## Ga3Rh2Pd [#123]
hybrid DFT (HSE06) results
computed band gap: 0.00 eV

## Sc3BiS2Te4 [#160]
rVV10 results
lowest optical phonon at the zone centre (negative if imaginary): 17.84 cm⁻¹

## GaCuNiSr [#160]
DFT-PBEsol results
formation energy: -0.30 eV/atom

## PtSnTiS6 [#146], under biaxial strain of +1.2% in the (0001) plane
HSE06+D3(BJ) results
volume: 19.8 Å³/atom

## CaPbS2 [#166]
WC results
formation energy: -1.47 eV/atom

## L10 PdMn, under uniaxial strain of +3% in the [001] direction, other dimensions fixed
rSCAN results
net magnetic moment: 0.00 μB/atom

## rock-salt TiN [Fm-3m], +1.5% biaxial strain in the (001) plane, other dimensions held
PET-MAD-S 1.6 (machine-learned potential) results
energy relative to the unstrained cell: 8.250 meV/atom
mean in-plane stress, positive in tension: 8.873 GPa

## Ga2BaH6 [#160]
HSE06+D3(BJ) results
formation energy: -0.12 eV/atom